Simulation summary

Compound  Symmetry  Case  Theory  Remark  Result
TiSi₂ (titanium disilicide)  Fddd, #70  free-standing (001) slab, 2.98 nm thick,, a < b < c setting, 14 atomic layers thick, ordered H adlayer on the top surface at 5.1 atoms/nm², T = 300 K, transport along [100]  RPBE on rescaled r²SCAN geometries  not checked against measurements  ballistic Landauer conductance per unit width at μ − E_F = -0.2 eV 24.0 G₀/nm; ballistic Landauer conductance per unit width at μ − E_F = -0.1 eV 22.5 G₀/nm; ballistic Landauer conductance per unit width at μ − E_F = +0.1 eV 19.8 G₀/nm; ballistic Landauer conductance per unit width at μ − E_F = +0.2 eV 19.8 G₀/nm
Pt2Si  I4/mmm  free-standing 0.61 nm thick (112) film, 3 atomic layers, 300 K, current along [11-1]  r2SCAN  not checked against measurements  ballistic Landauer conductance per unit width at μ − E_F = -0.2 eV 4.88 G₀/nm; ballistic Landauer conductance per unit width at μ − E_F = -0.1 eV 5.19 G₀/nm; ballistic Landauer conductance per unit width at μ − E_F = +0.1 eV 6.16 G₀/nm; ballistic Landauer conductance per unit width at μ − E_F = +0.2 eV 6.69 G₀/nm
PdSi (palladium monosilicide)  Pnma, #62  free-standing (100) slab, 0.84 nm thick,, 12-atomic-layer slab, both surfaces Si-terminated, unrelaxed spacing of 0.97 Å to the subsurface Pd layer, T = 300 K, transport along [010]  PBEsol on rescaled r²SCAN geometries  not checked against measurements  G_ball/W 5.01 G₀/nm; G_ballistic/A 0.466 ×10¹⁵ S/m²; ratio of ballistic conductance per cross-sectional area to that of the bulk 0.934; electrical conductivity normalized to the bulk value for the same constant relaxation time 0.746
Al₃Ru₂  I4/mmm, #139  free-standing (001) slab, 2.86 nm thick,, 20-atomic-layer slab, both surfaces Al-terminated, unrelaxed spacing of 1.26 Å to the subsurface Ru layer, T = 300 K, transport along [110]  RPBE on rescaled r²SCAN geometries  not checked against measurements  G_ball/W 18.0 G₀/nm; G_ballistic/A 0.482 ×10¹⁵ S/m²; ratio of ballistic conductance per cross-sectional area to that of the bulk 0.961; electrical conductivity normalized to the bulk value for the same constant relaxation time 1.01
Al₃Zr (zirconium trialuminide)  I4/mmm, #139  free-standing (110) slab, 1.27 nm thick,, D0_23, 9-layer slab, both surfaces Al-terminated, T = 300 K, transport along [11̄0]  PBEsol on rescaled r²SCAN geometries  not checked against measurements  G_ball/W 4.19 G₀/nm; G_ballistic/A 0.256 ×10¹⁵ S/m²; ratio of ballistic conductance per cross-sectional area to that of the bulk 0.589; electrical conductivity normalized to the bulk value for the same constant relaxation time 0.336
Co  P63/mmc  free-standing 1.19 nm thick (0001) film, 6 atomic layers, with 9.6 Cl atoms/nm² adsorbed in an ordered layer on the top face, 300 K, current along [11-20]  PBEsol  not checked against measurements; the adsorbed atoms are so close that they probably repel and overlap  G_ball/W 14.8 G₀/nm; G_ballistic/A 0.963 ×10¹⁵ S/m²; ratio of ballistic conductance per cross-sectional area to that of the bulk 0.863; electrical conductivity normalized to the bulk value for the same constant relaxation time 0.757; percentage of ballistic conductance carried by majority-spin electrons 43 %
NiSi (nickel monosilicide)  Pnma, #62  free-standing (001) slab, 1.11 nm thick,, conduction along [010] at 300 K, slab of 16 atomic layers cleaved to leave Si 0.59 Å above the underlying Ni plane on each face, ordered array of 5.9 Cl adatoms per nm² on the upper face  RPBE on rescaled r²SCAN geometries  not checked against measurements  ballistic Landauer conductance per unit width at μ − E_F = -0.2 eV 7.73 G₀/nm; ballistic Landauer conductance per unit width at μ − E_F = -0.1 eV 8.14 G₀/nm; ballistic Landauer conductance per unit width at μ − E_F = +0.1 eV 7.72 G₀/nm; ballistic Landauer conductance per unit width at μ − E_F = +0.2 eV 7.66 G₀/nm
Ti  P63/mmc  free-standing 3.01 nm thick (0001) film, 13 atomic layers, 300 K, current along [1-100]  RPBE on rescaled r²SCAN geometries  not checked against measurements; functionals differ widely on its moments  G_ball/W 23.3 G₀/nm; G_ballistic/A 0.593 ×10¹⁵ S/m²; ratio of ballistic conductance per cross-sectional area to that of the bulk 0.987; electrical conductivity normalized to the bulk value for the same constant relaxation time 0.871; percentage of ballistic conductance carried by majority-spin electrons 51 %
OsSi (osmium monosilicide)  Pm3̄m, #221  free-standing (110) slab, 3.95 nm thick,, 19-monolayer film, J ∥ [001], 300 K  PBEsol on rescaled r²SCAN geometries  not checked against measurements  ballistic Landauer conductance per unit width at μ − E_F = -0.2 eV 27.7 G₀/nm; ballistic Landauer conductance per unit width at μ − E_F = -0.1 eV 25.8 G₀/nm; ballistic Landauer conductance per unit width at μ − E_F = +0.1 eV 25.1 G₀/nm; ballistic Landauer conductance per unit width at μ − E_F = +0.2 eV 25.9 G₀/nm
Ta₂N (ditantalum nitride)  P3̄m1, #164  free-standing (101̄0) slab, 1.78 nm thick,, 20 atomic planes, both surfaces truncated at the Ta plane 0.89 Å above the next Ta plane, current in the [12̄10] direction at 300 K  PBEsol + non-self-consistent spin-orbit coupling on rescaled r²SCAN geometries  not checked against measurements; functionals differ widely on its moments  G_ball/W 11.4 G₀/nm; G_ballistic/A 0.500 ×10¹⁵ S/m²; ratio of ballistic conductance per cross-sectional area to that of the bulk 0.764; electrical conductivity normalized to the bulk value for the same constant relaxation time 0.392
Al₃Ni₂  P3̄m1, #164  free-standing (112̄0) slab, 0.8 nm thick,, 4-monolayer film, J ∥ [11̄00], 300 K  RPBE on rescaled r²SCAN geometries  not checked against measurements  ballistic Landauer conductance per unit width at μ − E_F = -0.2 eV 7.19 G₀/nm; ballistic Landauer conductance per unit width at μ − E_F = -0.1 eV 6.69 G₀/nm; ballistic Landauer conductance per unit width at μ − E_F = +0.1 eV 7.56 G₀/nm; ballistic Landauer conductance per unit width at μ − E_F = +0.2 eV 7.48 G₀/nm
HfN (hafnium nitride)  Fm3̄m, #225  free-standing (100) slab, 0.68 nm thick,, 3-monolayer film, J ∥ [011], 300 K  RPBE on rescaled r²SCAN geometries  not checked against measurements  G_ball/W 8.37 G₀/nm; G_ballistic/A 0.949 ×10¹⁵ S/m²; ratio of ballistic conductance per cross-sectional area to that of the bulk 0.839; electrical conductivity normalized to the bulk value for the same constant relaxation time 0.692
Al₃Os₂  I4/mmm, #139  free-standing (110) slab, 1.32 nm thick,, 6-monolayer film, J ∥ [11̄0], 300 K  r2SCAN  not checked against measurements  ballistic Landauer conductance per unit width at μ − E_F = -0.2 eV 11.0 G₀/nm; ballistic Landauer conductance per unit width at μ − E_F = -0.1 eV 11.0 G₀/nm; ballistic Landauer conductance per unit width at μ − E_F = +0.1 eV 8.08 G₀/nm; ballistic Landauer conductance per unit width at μ − E_F = +0.2 eV 6.47 G₀/nm
W₂N (ditungsten nitride)  I4₁/amd, #141  free-standing (100) slab, 0.43 nm thick,, 2-monolayer film, J ∥ [001], 300 K  RPBE on rescaled r²SCAN geometries  not checked against measurements  G_ball/W 5.48 G₀/nm; G_ballistic/A 0.980 ×10¹⁵ S/m²; ratio of ballistic conductance per cross-sectional area to that of the bulk 1.36; electrical conductivity normalized to the bulk value for the same constant relaxation time 1.16
VSi2  P6222  free-standing 1.13 nm thick (10-10) film, 17 atomic layers, both faces Si-terminated and cut 0.64 Å above the next Si layer, 300 K, current along [0001]  RPBE on rescaled r²SCAN geometries  not checked against measurements; functionals differ widely on its moments  ballistic Landauer conductance per unit width at μ − E_F = -0.2 eV 4.16 G₀/nm; ballistic Landauer conductance per unit width at μ − E_F = -0.1 eV 4.33 G₀/nm; ballistic Landauer conductance per unit width at μ − E_F = +0.1 eV 4.04 G₀/nm; ballistic Landauer conductance per unit width at μ − E_F = +0.2 eV 4.36 G₀/nm
PtAl₂ (platinum dialuminide)  Fm3̄m, #225  free-standing (110) slab, 0.42 nm thick,, 2-monolayer film, J ∥ [11̄0], 300 K  PBEsol on rescaled r²SCAN geometries  not checked against measurements  ballistic Landauer conductance per unit width at μ − E_F = -0.2 eV 4.83 G₀/nm; ballistic Landauer conductance per unit width at μ − E_F = -0.1 eV 4.55 G₀/nm; ballistic Landauer conductance per unit width at μ − E_F = +0.1 eV 5.46 G₀/nm; ballistic Landauer conductance per unit width at μ − E_F = +0.2 eV 4.61 G₀/nm